| Compound | Functional | Remark | Minimum adatom–W distance at the TS of the lowest-barrier hop [Å] | zTS − z_top(clean) for the lowest-barrier hop [Å] | Bader charge at the saddle point for the most favorable hop [e] | Hirshfeld spin moment (absolute value) of the diffusing adatom at the top of the lowest hopping barrier [Bohr magnetons] |
|---|---|---|---|---|---|---|
| single Mo adatom on the W_0.75Sb_0.25 top layer of W(110) | r2SCAN+rVV10 | the added element's arrangement is assumed | 2.32 | 0.72 | 0.09 | 0.85 |